[transition-state theory on ωB97M-V//r²SCAN+rVV10] methylated a-SiO2 (SiOCH model) with 2.8 Si-CH3 and 1.4 OH per nm², reaction O-H* + Ru(EtCp)2 → O-Ru(EtCp)* + EtCpH (Ru(EtCp)2 = bis(ethylcyclopentadienyl)ruthenium) at a full inhibitor layer of tris(dimethylamino)(methyl)silane (bound by SiMe(NMe2)3 + H* → SiC5H15N2* + C2H7N; 0.7 per nm²), 1.45 nm² cell, gas at 10 Pa (remark: not checked against measurements; one patch of a glass that a learned potential made; the slab may have a lower form; with estimated vibrations): Ea(from adsorbed state, 250 °C) in the Arrhenius rate law = 2.65 eV, log10 k_fwd (k_fwd in s⁻¹, adsorbed reactant) at 250 °C = -12.4, log10 of the backward rate constant (s⁻¹) at 250 °C = 6.8, Ea,des of the gaseous product at 250 °C (Arrhenius) = 1.27 eV, log10(k_des/s⁻¹) of the gaseous product at 250 °C = 7.0, log10 of the reaction probability per surface collision at 250 °C = -24.1
[LAK ΔSCF on r²SCAN geometries] a-InGaZnO4 obtained at a quenching rate of 270 K ps⁻¹, O atom (neighbours Ga at 1.83 Å (which has 4 O), Ga at 1.93 Å (5 O), Ga at 2.08 Å (5 O)), defect-free, quenched sample 5 (remark: not checked against measurements; a learned potential made the glass): EB(O 1s) − ⟨EB(O 1s, defect-free film)⟩ = 0.30 eV